Calculated properties

* α-Al2O3 (R-3c), C on O's site next to C on O's site, charge -2, C1 symmetry: RPBE at r2SCAN's lattice avg. C–Al separation (3 Al neighbours, C of the defect more distant from its closest Al) 1.914 Å, mean C–Al distance over 3 neighbors of the defect C with the shorter nearest-Al distance 1.893 Å